Simulation summary

With r2SCAN+rVV10, we obtain for C₁₀H₁₄Cl₃NO₅ (space group P2₁) an effective mass mn* for electrons 2° away from the a axis of 5.6 m_0, an electron effective mass me* along the b direction of 9.7 m_0 and an electron effective mass me* at 2° from the (001) normal of 16 m_0.
With r2SCAN+rVV10, we obtain for C₂₆H₃₂N₄O₈Zn (space group P1̄) a me* (19° from [110]) of 1.9 m_0 and a me* (15° from [11̄0]) of 6.3 m_0.
With r2SCAN, we obtain for KFr₃F₄ (space group Cmmm) an effective electron mass in the c direction of 0.36 m_0, an electron effective mass me* along the b direction of 0.37 m_0 and a me* along a of 0.40 m_0.
Calculations on TlNaCs₂Cl₄ (space group P2/m) with r2SCAN+rVV10 yield an electron effective mass me* along the b direction of 0.57 m_0, an electron mass in a direction 3° away from the perpendicular to the b–c plane of 0.77 m_0 and an effective mass mn* for electrons 3° away from the c axis of 0.89 m_0.
With r2SCAN+U, we obtain for TiCr₄La₄BaO₁₅ (space group C2/c) an effective electron mass along a* of 1.3 m_0.
With r2SCAN, we obtain for La2Bi7O14 (space group P1) an electron effective mass me* along the b direction of 2.3 m_0 and an electron mass in a direction 9° away from the perpendicular to the b–c plane of 6.8 m_0.
With r2SCAN+rVV10, we obtain for beta-digallium tetrabromide a me* in the ab plane of 3.4 m_0 and an effective electron mass in the c direction of 3.2 m_0.
With r2SCAN+rVV10, we obtain for BiCaS₂Cl (space group C2/m) an electron effective mass me* along the b direction of 0.20 m_0, an effective mass mn* for electrons 7° away from the c axis of 0.69 m_0 and an electron mass in a direction 7° away from the perpendicular to the b–c plane of 2.6 m_0.
With r2SCAN+rVV10, we obtain for K₃SbBr₆ (space group P2₁/c) an electron effective mass me* along the b direction of 1.1 m_0, an effective mass mn* for electrons 3° away from the a axis of 2.6 m_0 and an electron effective mass me* at 3° from the (001) normal of 5.2 m_0.
With r2SCAN, we obtain for CsLi2Cd2F7 (space group Imm2) a me* along a of 0.48 m_0, an effective electron mass in the c direction of 0.48 m_0 and an electron effective mass me* along the b direction of 0.59 m_0.
Calculations on CuAg₃S₂ (space group R3̄m) with r2SCAN+rVV10 yield a me* in the ab plane of 0.37 m_0 and an effective electron mass in the c direction of 0.55 m_0.
With r2SCAN, we obtain for TaTiBiO₆ (space group P3̄1c) a me* in the ab plane of 1.4 m_0 and an effective electron mass in the c direction of 0.87 m_0.